First-principles data

Task: estimate the r2SCAN result for Mg₄RhPt₆As₆ (Im-3m, #229).
Answer: ΔHf -0.56 eV atom⁻¹

Q: What does r2SCAN give for BeB6C (C2/m)?
A: The ΔHf is -0.19 eV atom⁻¹.

Task: estimate the r²SCAN+rVV10 result for Tl₂HgS₄ (I-4, #82).
Answer: ΔHf -0.19 eV atom⁻¹

Q: What does r2SCAN give for SrPt₂O₄ (P4₂/mmc, #131)?
A: The ΔHf is -1.31 eV atom⁻¹.

Q: What does r²SCAN+rVV10 give for Se2S (C2/m)?
A: The ΔHf is 0.23 eV atom⁻¹.

Q: What does r²SCAN+rVV10 give for Mg2AgB2 (R-3m)?
A: The ΔHf is -0.13 eV atom⁻¹.

Task: estimate the r2SCAN result for Al2CTe (P41212).
Answer: ΔHf -0.25 eV atom⁻¹

Q: What does r2SCAN give for Ti₂TlC (P4/nmm, #129)?
A: The ΔHf is -0.42 eV atom⁻¹.

Q: What does HSE06 give for PdPt₃S₄ (P4₂/m, #84)?
A: The ΔHf is -0.56 eV atom⁻¹.

Task: estimate the r²SCAN+rVV10 result for lutetium oxysulfide (P-3m1, #164).
Answer: ΔHf -3.52 eV atom⁻¹

Task: estimate the r²SCAN+rVV10 result for MgZn₃Si₄P₈ (P-4, #81).
Answer: ΔHf -0.41 eV atom⁻¹

Task: estimate the r²SCAN+rVV10 result for KNdTi₂O₆ (Fm-3m, #225).
Answer: ΔHf -3.31 eV atom⁻¹

Q: What does r²SCAN+rVV10 give for Cs₂Cu₂In₂Te₅ (I-4, #82)?
A: The ΔHf is -0.59 eV atom⁻¹.

Q: What does r2SCAN give for Sc₄As₂Se₃ (Immm, #71)?
A: The ΔHf is -1.77 eV atom⁻¹.

Q: What does r²SCAN+U give for Cu2Ta3NbO11 (Cc)?
A: The ΔHf is -2.67 eV atom⁻¹.

Task: estimate the r²SCAN+U result for KMoO₂ (R-3m, #166).
Answer: ΔHf -1.92 eV atom⁻¹

Task: estimate the PBEsol result for Zr₄InC₃ (P6₃/mmc, #194).
Answer: ΔHf -0.87 eV atom⁻¹

Q: What does r2SCAN give for Zr5TaN5H2 (R3m)?
A: The ΔHf is -1.50 eV atom⁻¹.

Q: What does r2SCAN give for ScTiRuRh (F-43m, #216)?
A: The ΔHf is -0.86 eV atom⁻¹.

Task: estimate the r2SCAN result for Co₇Pt (Fm-3m, #225).
Answer: ΔHf -0.01 eV atom⁻¹

Task: estimate the r2SCAN result for Ta₃WOs (I4mm, #107).
Answer: ΔHf -0.31 eV atom⁻¹

Task: estimate the r2SCAN result for OsSn₂ (Cmce, #64).
Answer: ΔHf 0.21 eV atom⁻¹

Q: What does r²SCAN+rVV10 give for Te7S2 (C2)?
A: The ΔHf is 0.02 eV atom⁻¹.

Task: estimate the r2SCAN result for Mg₃MoO₆ (R3, #146).
Answer: ΔHf -2.64 eV atom⁻¹

Q: What does r2SCAN give for Sc3HfN4 (C2/m)?
A: The ΔHf is -2.18 eV atom⁻¹.

Q: What does r2SCAN give for K₄Cd₄W₃MoTe₈Cl₁₂ (R3, #146)?
A: The ΔHf is -1.11 eV atom⁻¹.

Task: estimate the r²SCAN+rVV10 result for MgHg2CdSe4 (I-42m).
Answer: ΔHf -0.65 eV atom⁻¹

In the lab, CsIO3 (phase not stated) shows a formation enthalpy of -526.3 kJ/mol (298 K).
Q: What does r2SCAN give for CsIO3 (I4cm)?
A: The ΔHf is -1.02 eV atom⁻¹.

Q: What does r2SCAN give for Rb2Ba3Ta2W2O15 (P-3m1)?
A: The ΔHf is -2.88 eV atom⁻¹.

Q: What does r2SCAN give for V₁₃O₁₆ (I-43m, #217)?
A: The ΔHf is -2.48 eV atom⁻¹.

Q: What does r²SCAN+rVV10 give for RuInGa₂ (P4₂nm, #102)?
A: The ΔHf is -0.29 eV atom⁻¹.

Task: estimate the r2SCAN result for Hf4Al4C5 (P-6m2).
Answer: ΔHf -0.67 eV atom⁻¹